Computed values

## SNF in P-421c, at 2 GPa
HSE06+D3(BJ) results
theoretical band gap: 4.7 eV

## Mg1 Ru2 Sc1 Zr2 in P4mm, #99
GGA-PBEsol results
theoretical band gap: 0.0 eV

## Hg3 Mg2 Si4 Sr2 Zn1 in P1, #1
HSE results
theoretical band gap: 0.0 eV

## Al1 O2 S1 Y1 in P4mm, #99, ε<sub>biax</sub> = -3.6% in the (001) plane, all other strains zero
WC results
theoretical band gap: 3.4 eV